Simulation summary

With rev-vdW-DF2, we obtain for C2H2 on Rh(111) with 4.0 preadsorbed C atoms per nm² (1.01 nm² cell) a nearest-neighbour C_ads–Rh_surf distance of 2.00 Å, a r(C–H) within the adsorbate of 1.10 Å and a C–C bond distance in the adsorbate of 1.38 Å.
Calculations on an In atom (bonded to 5 O at 2.06 to 2.23 Å) in a-InZnO (In:Zn = 2:1) (defect-free, quenched sample 2) with HSE06 on r2SCAN geometries (remark: such values missed their lab check, which had only other elements; a learned potential made the glass) yield a ¹¹⁵In NQCC (C_Q) of 238 MHz.
With LAK on r2SCAN geometries, we obtain for a Ga atom (bonded to 5 O; 3.75 Å from the defect) at interstitial H (charge -1; as a hydroxyl; nearest metals Ga at 2.4 Å, Ga at 2.7 Å, Ga at 3.6 Å, Ga at 3.7 Å and Ga at 3.7 Å) in glassy Ga2O3 (remark: such values missed their lab check; a learned potential made the glass; metals trap two of the electrons, and in HSE06 such forms are almost never as stable as charge +1) a C_Q(⁷¹Ga) of -28.3 MHz.
Calculations on the reaction O-H* + HfCl4 → O-HfCl3* + HCl on dehydrated surface of amorphous SiO2 bearing strained, exposed Si centers and 1.4 free OH groups per square nanometer (1.45 nm² cell) with optB88-vdW//r2SCAN+rVV10 (remark: not checked against measurements; one patch of a glass that a learned potential made; the slab has a lower form) yield an adsorbed-product state energy with respect to the isolated reactants of -0.92 eV, an energy of the separated products relative to the separated reactants of -0.47 eV and a product desorption energy of 0.45 eV.
With transition-state theory on rev-vdW-DF2//r2SCAN+rVV10, we obtain for the reaction [C6H5N]H* + Hf(OtBu)4 → [C6H5N]Hf(OtBu)3* + tBuOH (Hf(OtBu)4 = tetrakis(tert-butoxo)hafnium) at a full inhibitor layer of aniline (bound by aniline + OH* → C6H6N* + H2O; 4.2 per nm²) on amorphous HfO2 surface bearing 6.7 OH groups per nm² (1.19 nm² cell, gas at 10 Pa) (remark: not checked against measurements; crowded by its periodic images; from a constrained structure, not a true saddle; one patch of a glass that a learned potential made; the products lie above the transition state; with estimated vibrations) a log10 of the net turnover frequency in s⁻¹ at 150 °C, neglecting competing reactions of -35.3, a log10 of the net turnover frequency in s⁻¹ at 250 °C, neglecting competing reactions of -30.1 and a log10 of the net turnover frequency in s⁻¹ at 350 °C, neglecting competing reactions of -26.6.
Calculations on an O atom (of a hydroxyl; neighbours Zn at 2.08 Å (which has 4 O), In at 2.22 Å (6 O), In at 2.25 Å (6 O); H at 0.971 Å; 0.97 Å from the defect) at interstitial H (charge +1; as a hydroxyl; nearest metals In at 2.7 Å, Zn at 2.8 Å, In at 2.8 Å, In at 3.1 Å and In at 3.1 Å) in amorphous InGaZnO4 (cooled at 270 K/ps) (1 eV broadening, energy scale calibrated to ZnO's measured peak) with LAK with a full core hole on r2SCAN geometries (remark: such values missed their lab check; a learned potential made the glass; includes a lasting rearrangement of the glass) yield an O K-edge onset energy (σ = 0.25 Mb) of 533.68 eV, an O K-edge XAS intensity-weighted average energy (IWAE, 528–548 eV) of 539.19 eV, an energy position of peak 1 of 2 in the O K-edge X-ray absorption near-edge structure of 535.8 eV and a photon energy of O K-edge absorption peak 2 of 2 of 538.6 eV.
With DFT-r2SCAN, we obtain for Cl_As in zinc-blende AlAs a r_min(Cl–Al), charge state q = +2 of 2.59 Å, a Δr(Cl) from the lattice site, q = +2 of 0.12 Å, a r_min(Cl–Al), charge state q = 0 of 2.33 Å and a Δr(Cl) from the lattice site, q = 0 of 0.97 Å.
Calculations on [Ga(C3H4N2)(H2O)5]³⁺(aq) (octahedral, singlet, ligand bound by 1 ring N, protonated at ring N; ligand, in any protonation state: imidazole) with B3LYP-D4/C-PCM with 12 explicit outer waters yield an average distance between Ga and the coordinating ring N of the ligand of 2.006 Å, an average Ga–OH₂ bond length of 2.017 Å, a number of hydrogen bonds accepted from the solute by outer-shell water molecules of 11 and a number of HOH···solute hydrogen bonds from the outer waters of 0.00.
Calculations on one Ti atom on substrate-free monolayer 1H-WSe2 with a W-centred vacancy complex that includes all six Se neighbours, three from each face with r2SCAN+rVV10 (remark: this method missed its lab check; may not be converged; includes a lasting relaxation of the sheet; the empty opening is metastable) yield an energy at the penetration transition state, referenced to the free atom of -6.58 eV, an energy change on moving one Ti atom from the bulk to the transition state for crossing the sheet of -1.70 eV and a ΔETS for passing through the sheet (ref. adatom on pristine sheet) of -5.03 eV.
Calculations on the etch step (*Si)SiH2(OH) + H2O(g) → *SiH + SiH2(OH)2(g) (H2O breaking the last Si-Si back bond) on Si(111), with one H on each top Si atom (1.15 nm² cell) with HSE06-D3(BJ)//r2SCAN+rVV10 (remark: its k-points omit Γ, so the gap may be too wide) yield a lowest unoccupied energy level of the slab relative to vacuum after the reaction step and removal of any gaseous product of -3.42 eV.
Calculations on the band of the twist of CH2 bonded to C and N (mixed with the wag of CH2 bonded to C and N; the higher in wavenumber of 2 such; one mode per cell) at the reacting site after the step O-H* + Hf(NEtMe)4 → O-Hf(NEtMe)3* + HNEtMe on dimerized Ge(100)-(2×1) slab with one Ge–OH and one Ge–H bond per dimer (all Ge–OH on the same side of the row) (1.3 nm² cell) with r2SCAN+rVV10 (remark: the product may have lower forms) yield a proportion of the band due to the named motion of 47 %.
With r2SCAN+rVV10, we obtain for a Si dangling bond with two C back-bonds and one N back-bond near the nitridated SiO2/4H-SiC(11-20) interface (0.6 Å into the 4H-SiC from interface 1, total charge 0, reaction: Si-H + H′2 → Si-H′ + HH′) (remark: one path at one site in one model; an end point may not be fully relaxed; the same calculation in HSE06 missed its lab check) a forward activation energy of 2.08 eV, an energy of the transition state relative to the final state of 1.76 eV and an EFS − EIS of 0.33 eV.
With ωB97M-V//PBE0-D3(BJ), we obtain for the gas-phase reaction Ru2Cl8 → 2 RuCl4 (remark: not checked against measurements; a ground state's spin is unsure; spin-contaminated) a ΔHd at 298 K (dissociation) of 82.8 kJ/mol.
Calculations on F_O in alpha-quartz GeO2 (P3_121, No. 152) (in its lowest form at each charge) with DD-r2SCAN (remark: not checked against measurements) yield a relaxation volume (charge state -1, electron reservoir at the VBM) of 0.4 Å^3, an Ω_rel for q = -1 with EF at the conduction-band minimum of -7.2 Å^3, a dE_f/dε_∥ ((001) biaxial strain, tension positive, charge state -1, EF = E_VBM) of -27 meV/%, a lowest slope of formation energy vs. tensile strain among defect orientations, uniaxial stress along [100], charge -1, Fermi level at the valence band maximum of -21 meV/% and a max. dE_f/dε over orientations (uniaxial stress ∥ [100], tensile ε > 0, q = -1, EF = E_VBM) of -1 meV/%.
With DFT-r2SCAN, we obtain for m-Hf0.5Zr0.5O2 (space group P21/c) with substitutional Gd at 12.5% and Ce at 6.25% of cation sites plus charge-compensating vacancies at 3.12% of O sites (stress-free, one quasi-random Hf13Zr13Gd4Ce2O62 cell) (remark: not checked against measurements; the polar phase is strongly distorted; a more distorted form of the stress-free polar phase is lower) a total energy relative to the ferroelectric orthorhombic phase (Pca21) of -7.9 meV per formula unit.
Calculations on an O atom (bonded to 3 Ga at 1.86 to 1.89 Å) in a-In–Ga–Zn–O with cation ratio In:Ga:Zn = 1:3:2 (defect-free, quenched sample 5) with LAK on r2SCAN geometries (remark: such values missed their lab check; a learned potential made the glass) yield a ¹⁷O QCC (C_Q) of 5.76 MHz.
With r2SCAN+rVV10 + harmonic transition-state theory on rescaled r2SCAN geometries and vibrations, we obtain for F migration by the interstitial mechanism in Al (Fm-3m) (under 1 bar each of HF and H2, as if the solution stayed dilute and no compound formed) (remark: not checked against measurements) a log₁₀ of the permeability Φ (atoms m⁻¹ s⁻¹) at 100 °C of 2.9, a log₁₀ of the permeability Φ (atoms m⁻¹ s⁻¹) at 400 °C of 9.7 and a log₁₀ of the permeability Φ (atoms m⁻¹ s⁻¹) at 800 °C of 13.0.
Calculations on gaseous MnS2 (name: manganese disulfide) with binary-encounter-Bethe (BEB) theory on Hartree-Fock orbitals with an ωB97M-V threshold (remark: not checked against measurements; its ionization threshold is unsure; Hartree-Fock's electronic state may differ from DFT's; spin-contaminated) yield a 70 eV total electron ionisation (EI) cross-section of 10.5 Å², a 100 eV total electron ionisation (EI) cross-section of 9.86 Å², a 200 eV total electron ionisation (EI) cross-section of 7.60 Å², a 500 eV total electron ionisation (EI) cross-section of 4.45 Å² and a 1000 eV total electron ionisation (EI) cross-section of 2.71 Å².
With harmonic transition-state theory on rev-vdW-DF2, we obtain for the reaction TiBr2* + H* → TiBr* + HBr* on N/Ti-terminated TiN(100) (remark: this method missed its lab check on barriers; freeing the products takes more than this barrier; probably too high; only an estimate, as no saddle converged; a reactant or product has no intact minimum) a log10(kf/s⁻¹) at 200 °C, per site at unit coverages of -12.9, a log10(kf/s⁻¹) at 300 °C, per site at unit coverages of -8.1 and a log10(kf/s⁻¹) at 400 °C, per site at unit coverages of -4.8.
Calculations on a nearest-neighbor Mg_Si–Si_N pair in β-Si3N4 (charge +3, C1 but nearly Cs symmetry, local vibrational mode: the highest of 2, mainly a stretch of N-Si) with PBEsol at r2SCAN's lattice (remark: may depend on the cell's size and k-points; may lie within the host's longitudinal optical band) yield a harmonic frequency ω of 1124 cm-1.
With DFT-r2SCAN, we obtain for vacancy-trapped oxygen in W (Pm-3n, No. 223) (the lowest of the inequivalent W sites, O next to 4 W, including the vacancy's formation, O taken from H2O with release of H2) (remark: not checked against measurements) a solution energy without ZPE correction of 4.17 eV and a ZPE-corrected solution energy of 3.94 eV.
Calculations on a Ru atom (in C12H13Ru; bonded to 8 C, and to 3 Ru of the surface) of reacted (benzene)(1,3-cyclohexadiene)ruthenium (split into C12H13Ru (on Ru) and H (on Ru)) on bare Ru(0001) (coverage 0.99 per nm²) with PBEsol ΔSCF on r2SCAN+rVV10 geometries (remark: not checked against measurements; other products may be lower; less sure for a transition metal in a compound) yield a core-level Ru 3d5/2 binding-energy shift (relative to Ru bonded to 10 C in gaseous Ru(C6H6)(chd), after adding the adsorbate-free surface's work function) of -0.11 eV.
Calculations on HfCl3/HfSi(210) (Si termination, lattice parameters b < c < a) with rev-vdW-DF2 (remark: this method missed its lab check on binding energies) yield a harmonic Gibbs free energy of adsorption at 10 Pa and 200 °C of -2.45 eV, a harmonic Gibbs free energy of adsorption at 10 Pa and 300 °C of -2.17 eV and a harmonic Gibbs free energy of adsorption at 10 Pa and 400 °C of -1.90 eV.
Calculations on Ru at the Σ5 symmetric tilt grain boundary on the (310) plane with [001] tilt axis in fcc Ir (most stable site, one solute atom per 0.94 nm²) with DFT-r2SCAN yield a distance between the ruthenium solute and its closest iridium neighbor of 2.63 Å, a net Bader charge of the Ru solute of 0.42 e and a Voronoi volume of the Ru solute of 14.0 Å^3.
With RPBE, we obtain for P_Al at the Σ5 (210)[001] STGB in L1₂ Al3Sc (one solute atom per 1.12 nm²) (remark: not checked against measurements) a Rice-Wang embrittlement energy per solute atom, signed negative for embrittlers and positive for cohesion enhancers, solute at its lowest-energy site on either fracture surface of -0.75 eV.
With ωB97M-V//PBE0-D3(BJ), we obtain for the gas-phase reaction InH2(NEt2) → InH3 + EtN=CHMe (remark: not checked against measurements) a ΔH‡ (298 K), one step of 121.9 kJ/mol, a single-step Gibbs free energy barrier at 298 K and 1 bar of 125 kJ/mol, a single-step Gibbs free energy barrier at 500 K and 1 bar of 127 kJ/mol and a single-step Gibbs free energy barrier at 700 K and 1 bar of 128 kJ/mol.
With r2SCAN+rVV10 on rev-vdW-DF2 geometries, we obtain for an ordered monolayer of the phosphonic acid C11H25O3P (R-PO(OH)2 → RPO3H* + H*, R = undecyl, H* on a surface anion) on clean monoclinic WO3(001) (3.69 molecules per nm², 2 per cell) (remark: this kind of calculation missed its lab check; such changes were mostly too negative; protons moved, so the layer isn't quite the equation's product) a coating-induced vacuum level shift without band bending of -1.78 eV.
With ωB97M-V//ωB97X-D3(BJ), we obtain for the gas-phase dissociation ZnEt(SMe)⁺ → ZnEt⁺ + SMe (remark: not checked against measurements) an E_diss at 0 K of 1.84 eV.
Calculations on a shorted capacitor of wurtzite AlN (0001) between N-ended HfN(111) electrodes (8 cation planes thick, rock-salt HfN strained to fit the film, abrupt single-domain model, at the interface that the polarization points away from) with r2SCAN+rVV10 (remark: not checked against measurements) yield a d_int (last cation plane of the film to first plane of the electrode) of 2.05 Å, a rumpling of the electrode's first atomic plane of 0.00 Å, an areal Bader charge density of the nearer half of the electrode of -1.77 e/nm², a ⟨q_Bader⟩ of the film's outermost N atoms of -1.66 e and a largest outward offset of the film's N from its terminal cation layer of 0.54 Å.
With optB88-vdW//rev-vdW-DF2, we obtain for CH3CH(CH2)OH* dissociation to CH3CH(CH)OH* + H* at the (0001) surface of cobalt (remark: not checked against measurements) a ΔE of reaction with adsorbates at infinite separation of -0.12 eV.
With ωB97M-V//PBE0-D3(BJ), we obtain for the gas-phase reaction InCl3(PMe3) → InCl3 + PMe3 (remark: this method missed its lab check) a bond dissociation enthalpy at 298 K of 139.7 kJ/mol, a Gibbs free energy change of the reaction at 298 K and 1 bar of 96 kJ/mol, a Gibbs free energy change of the reaction at 500 K and 1 bar of 63 kJ/mol and a Gibbs free energy change of the reaction at 700 K and 1 bar of 30 kJ/mol.
With DFT-r2SCAN, we obtain for a Ga atom (neighbours O at 1.83, 1.84 and 1.84 Å; H at 1.68 Å; nearest metal Zn at 3.01 Å; 1.68 Å from the defect) at an O vacancy holding one H (charge -1; as H on metal; the missing O was bonded to 2 Ga and 1 Zn; nearest metals Zn at 1.6 Å, Ga at 1.8 Å, Zn at 3.0 Å, Ga at 3.2 Å and Zn at 3.3 Å) in a-GaZnO (Ga:Zn = 1:2) (remark: not checked against measurements; a learned potential made the glass; metals trap two of the electrons, and in HSE06 such forms are almost never as stable as charge +1; without the cell's charged background, about 0.2 eV higher per unit of positive charge; with the core hole its sign may differ) an initial-state Ga 1s core-level binding energy shift relative to the Ga average in the defect-free film of 0.84 eV and an initial-state Ga 1s core-level shift (CLS) from the same atom's binding energy in the pristine structure of 0.51 eV.